First-principles data

Calculations on CaYLuO4 in Cmc2_1, No. 36 with vdW-DF-C09 (remark: doubtful: it includes the strain energy of another functional's geometry) yield a mixing enthalpy with respect to Cmcm CaLu2O4 and Cmcm CaY2O4 of 1.022 meV per atom.